We ran ωB97M-V//ωB97X-D3(BJ) on the gas-phase oxidative addition Rh(MeCp) + PH3 → RhH(MeCp)(PH2) (remark: this method missed its lab check on activation energies) and found that its enthalpy of the activated complex at 298 K relative to the separated-reactant asymptote (triplet route, elementary step 2 of 2) is -102.3 kJ mol⁻¹.
We ran PW6B95-D3(BJ)//ωB97X-D3(BJ) on the gas-phase protolysis Co(EtCp)2 + HCl → Co(EtCp)Cl + EtCpH (EtCpH: 1-ethylcyclopentadiene) (remark: the same calculation in ωB97M-V missed its lab check on activation energies; DFT didn't confirm the whole path) and found that its relative enthalpy of the transition state at 298 K, doublet path, step 2/2, versus separated reactants is 76.0 kJ mol⁻¹.
We ran r²SCAN-D4//ωB97X-D3(BJ) on W(NH2)2Cl4 + NH3 → W(NH2)3Cl3 + HCl (gas-phase protonolysis) (remark: the same calculation in ωB97M-V missed its lab check on activation energies) and found that its enthalpy of the singlet transition state for step 1 of 2 relative to the separated reactants at 298 K is 18.6 kJ mol⁻¹.
We ran r²SCAN-D4//ωB97X-D3(BJ) on the metathesis reaction ZrF4 + BCl3 → ZrClF3 + BCl2F in the gas phase (remark: not checked against measurements) and found that its enthalpy of the singlet transition state for step 1 of 2 relative to the separated reactants at 298 K is -10.9 kJ mol⁻¹.
When the metathesis reaction BBr3 + BCl3 → BBr2Cl + BBrCl2 in the gas phase is calculated with CCSD(T)//ωB97X-D3(BJ) (remark: not checked against measurements; its basis overbinds saddles with such heavy atoms, so the barrier is probably too low), the enthalpy of the singlet transition state for step 2 of 2 relative to the separated reactants at 298 K is 62.5 kJ mol⁻¹.
We ran PW6B95-D3(BJ)//ωB97X-D3(BJ) (ωB97X-V for some structures) on the gas-phase ligand exchange Ru(acac)2(CO)2 + AlCl3 → Ru(acac)Cl(CO)2 + Al(acac)Cl2 (acac: acetylacetonate) (remark: not checked against measurements) and found that its enthalpy of the singlet transition state for step 1 of 2 relative to the separated reactants at 298 K is -103.8 kJ mol⁻¹.
We ran r²SCAN-D4//ωB97X-D3(BJ) on the gas-phase ligand exchange Ta((CH3)3CN)(N(CH3)2)3 + BH3 → TaH((CH3)3CN)(N(CH3)2)2 + BH2N(CH3)2 (remark: not checked against measurements) and found that its enthalpy of the singlet transition state for step 2 of 2 relative to the separated reactants at 298 K is -84.4 kJ mol⁻¹.
We ran PBE0-D3(BJ)//ωB97X-D3(BJ) on the formation of Pt(CH2CHCH2)(N(CH3)2) and SiH3CH2CHCH2 from Pt(CH2CHCH2)2 and SiH3N(CH3)2 by gas-phase ligand exchange (remark: not checked against measurements) and found that its enthalpy of the singlet transition state for step 2 of 2 relative to the separated reactants at 298 K is 87.9 kJ mol⁻¹.
We ran r²SCAN-D4//ωB97X-D3(BJ) on the gas-phase reaction of (acac)Rh(cod) with SiH2Cl2 to form Rh(SiHCl2)(cod) and enolic acetylacetone (Hacac: acetylacetone (enol), acac: acetylacetonate, cod: 1,5-cyclooctadiene) (remark: not checked against measurements) and found that its enthalpy of the singlet transition state for step 1 of 2 relative to the separated reactants at 298 K is 2.9 kJ mol⁻¹.
When SiH2INH2 + NH3 → SiH2(NH2)2 + HI (gas-phase protonolysis) is calculated with PW6B95-D3(BJ)//ωB97X-D3(BJ) (remark: the same calculation in ωB97M-V missed its lab check on activation energies; a lower saddle may exist), the enthalpy of the singlet transition state for step 1 of 2 relative to the separated reactants at 298 K is 34.3 kJ mol⁻¹.
When the gas-phase ligand exchange Cu(dmap)2 + SiH2I2 → Cu(dmap)I + SiH2IOCH(CH2N(CH3)2)(CH3) (dmap: 1-dimethylamino-2-propoxide) is calculated with PBE0-D3(BJ)//ωB97X-D3(BJ) (remark: not checked against measurements; part of the path wasn't followed, so the barrier may be higher), the transition-state enthalpy at 298 K (relative to the separated reactants, doublet path) is -60.0 kJ/mol.
When the metathesis reaction MoBr4 + SiH2Cl2 → MoHBr3 + SiHBrCl2 in the gas phase is calculated with r²SCAN-D4//ωB97X-D3(BJ) (remark: not checked against measurements; part of the path wasn't followed, so the barrier may be higher), the transition-state enthalpy at 298 K relative to the separated reactants, triplet path is 87.9 kJ mol⁻¹.